Calculated properties

Within LAK on r²SCAN geometries, a Zn atom (bonded to 4 O at 1.94 to 2.18 Å) in low-density a-InGaZnO4 model with ρ = 5.24 g·cm⁻³ (undefected host, quenched structure no. 8) (remark: such values missed their lab check; a learned potential made the glass) is found to have a ⁶⁷Zn NMR quadrupolar coupling parameter C_Q of 34.2 MHz.